r2SCAN+rVV10 predicts that a freestanding (101)-oriented tetragonal Hf₀.₅Zr₀.₅O₂ (P42/nmc) thin film with a thickness of 5 cation layers (indexed on a 3.6 × 3.6 × 5.2 Å cell, Hf and Zr in alternate planes, in-plane lattice relaxed, with areas as cut, bare) (remark: not checked against measurements) has an average cation Bader charge in cation layer 1 (counted from the surface with the higher vacuum level) of 2.68 e, an average cation Bader charge in cation layer 2 (counted from the surface with the higher vacuum level) of 2.68 e, an average cation Bader charge in cation layer 3 (counted from the surface with the higher vacuum level) of 2.68 e, an average cation Bader charge in cation layer 4 (counted from the surface with the higher vacuum level) of 2.68 e and an average cation Bader charge in cation layer 5 (counted from the surface with the higher vacuum level) of 2.68 e.

RPBE//r2SCAN+rVV10 predicts that the reaction Al* + 3 F* + 3 Hhfac(g) → Al vacancy + Al(hfac)3(g) + 3 HF(g) at a top Al atom (originally bonded to 3 F and 3 O) on fluorinated α-Al2O3(0001), with 10.2 F per nm² (in a rebuilt form of the surface, 1.37 nm² cell) (remark: r2SCAN+rVV10 missed its lab check on which materials etch; the starting site has a lower form; the surface has many rebuilt forms, and lower ones may exist) has an overall ΔE per removed atom of 2.39 eV.

ωB97M-V//ωB97X-D3(BJ) predicts that the reaction SiH₂(CF₃)(g) + e⁻ → SiH₂⁺(g) + CF₃⁻(g) + e⁻ (remark: not checked against measurements) has a thermochemical threshold at 0 K of 9.77 eV.

transition-state theory on r2SCAN+rVV10 predicts that the reaction O-[C4H12NSi]* + Hf(MeCp)2Me2 → O-Hf(MeCp)2Me* + [C4H12NSi]Me (Hf(MeCp)2Me2 = dimethylbis(methylcyclopentadienyl)hafnium) at a full inhibitor layer of bis(dimethylamino)dimethylsilane (bound by SiMe2(NMe2)2 + H* → SiC4H12N* + C2H7N; 1.7 per nm²), less one molecule per cell, on OH-terminated amorphous HfO₂ (6.7 OH nm⁻²) (1.19 nm² surface unit cell, gas-phase pressure of 10 Pa) (remark: not checked against measurements; an unconfirmed saddle; one patch of a glass that a learned potential made; other bonds change too; with estimated vibrations) has a log10 of the net rate per site in s⁻¹ at 150 °C, ignoring competing reactions of -23.2, a log10 of the net rate per site in s⁻¹ at 250 °C, ignoring competing reactions of -19.1 and a log10 of the net rate per site in s⁻¹ at 350 °C, ignoring competing reactions of -16.5.

r2SCAN predicts that S at the Σ11 (332)[1-10] symmetric tilt grain boundary in bcc Mo (interstitial, 1.07 solute atoms per nm²) has a shortest S-Mo contact of 2.27 Å, a Bader charge of the S solute of -1.18 e and a change in grain boundary normal expansion with respect to the clean boundary of 0.11 Å.

r2SCAN+rVV10 predicts that charge-compensated La-doped tetragonal Hf₀.₅Zr₀.₅O₂ (P42/nmc) with La on 6.25% of cation sites and vacancies on 1.56% of O sites (0% biaxial strain relative to the polar phase's (111) plane, lowest-energy orientation for this phase, one Hf₁₅Zr₁₅La₂O₆₃ SQS cell) (remark: this method missed its lab check; the tetragonal cell is distorted, and is tetragonal only on average) has an εr^S (static, mean) of 40.1, an out-of-plane static permittivity at fixed strain, fourfold axis about 55° from the film normal of 38.6, a lowest principal low-frequency permittivity at constant strain, electronic plus ionic of 22.7, an intermediate principal clamped static permittivity ε^S of 48.0 and a maximum principal value of the clamped static dielectric tensor (constant strain) of 49.5.

ωB97M-V//r2SCAN+rVV10 gives the reaction [C2H3O2]* + AlMe3 → Me* + [C2H3O2]AlMe2 (AlMe3 = trimethylaluminium) at a full inhibitor layer of acetic acid (bound by AcOH + OH* → C2H3O2* + H2O; 3.4 per nm²), less one molecule per cell, on OH-terminated amorphous SiO₂ (4.1 OH nm⁻²) (1.45 nm² of surface per supercell) (remark: not checked against measurements; one patch of a glass that a learned potential made; the slab has a lower form) a reaction energy before product desorption, relative to the separated reactants of -1.58 eV and a ΔE_rxn (separated reactants → separated products) of -1.05 eV.

r2SCAN+rVV10 gives wz-GaN with a cation-site Sc concentration of 16.7% ((0001) thin film under -1% biaxial strain, one quasirandom Ga₄₀Sc₈N₄₈ supercell) a volume per cation of 23.25 Å³, an axial ratio c/a of 1.634, a u_avg (wurtzite internal parameter) of 0.3771 and a half the trace of the in-plane stress tensor (tensile positive) of -3.9 GPa.